Q: What does DD-RSH-CAM give for Mg3MoO6 (R3)?
A: The calculated widest DOS gap near the Fermi level E_F is 5.183 eV and the calculated HOMO-LUMO gap is 5.183 eV.